DFT results

| Compound | Symmetry | Theory | E$_{form}$ [eV/atom] |
|---|---|---|---|
| C23H16S | P-1 | r2SCAN+rVV10 | 0.01 |
| BaPdPt$_2$Ga$_4$ | R$\bar{3}$m, No. 166 | r²SCAN | -0.70 |